formula  case  method  remark  Pd 3d5/2 BE (vs. EF, one-point calibration to experiment) [eV]  Pd 3d5/2 chemical shift referenced to the substrate's own Pd 3d5/2 line [eV]  initial-state Pd 3d5/2 chemical shift referenced to the substrate signal [eV]  Pd 3d5/2 core-level shift from the substrate line (final-state part only) [eV]
pristine Pd(111)  surface Pd atom (bonded to H and 9 Pd, and to Cl of the adsorbate; 0.1 Å above the adsorbate-free surface's top heavy atom) beside reacted HCl (split into Cl (on Pd) and H (on Pd)), at a coverage of 0.95/nm²  r2SCAN ΔSCF on r2SCAN+rVV10 geometries  other products may be lower  335.11  0.03  -0.16  0.19